When rhombohedral Mn$_{2}$Ag$_{13}$Bi$_{6}$O$_{18}$ in R3m (close pair) is calculated with SevenNet-l3i5 (machine-learned potential) (remark: doubtful: it relaxed to a cell whose proportions differ from the given one's by over 8%), the E(pair) − E(isolated defects) is 0.252 eV.
When orthorhombic Fe$_{11}$Ni$_{2}$Co$_{2}$Pt in Pmmm (far pair) is calculated with EAM (force field), the E(pair) − E(isolated defects) is -0.103 eV.